DFT results

Crystal, Space group, Case, Method, Remark, Result, measured
Sb4O5Cl2, P21/c, -, r2SCAN+rVV10, -, E_form -1.41 eV/atom, formation enthalpy -354.5 kcal/mol (298 K)
nickel bromate (Ni(BrO3)2), "P2_1, #4", temperature: 300, Boltzmann equation in the hybrid HSE06, without scattering by spins, "Tr(κ_ph)/3 at room temperature at the HSE06 level 0.96 W m-1 K-1; lowest directional lattice thermal conductivity at room temperature from the Boltzmann transport equation with HSE06 0.58 W m-1 K-1; κ_ph anisotropy ratio (max/min, 300 K, HSE06-BTE) 2.07", -
TiVAl4B12, "P6mm, #183", -, anisotropic Eliashberg theory in r2SCAN, -, anisotropic Migdal–Eliashberg critical temperature T_c calculated with r²SCAN 4.5 K, -
DyTa3S6, "P6_322, #182", (0001) surface, r²SCAN, -, surface energy per unit area 1.08 J/m2, -
FeNiSb6, "Pn-3, #201", "(301) surface, no spin", r²SCAN, -, surface energy per unit area 0.93 J/m2, -
tetragonal iron disilicide, -, -, r²SCAN, -, G-modulus 140 GPa; Young's modulus of elasticity 340 GPa, FeSi2 (Cmce): Young's modulus 205 GPa
copper(II) hexafluorotitanate (CuTiF6), "P2/c, #13", -, r2SCAN+U+rVV10, without LO-TO splitting, ω_max(Γ) 660 cm^-1, -
LaScTe6, Pmmn, -, r2SCAN+rVV10, -, compression modulus 44 GPa, -